Simulation summary

1. LiF: PBEsol bulk modulus 74 GPa; vs experimental value: bulk modulus = 70 GPa (isothermal, extrapolated to 0 K)
2. TiMo2B6 in R-3m: PBEsol volume 9 Å³ per atom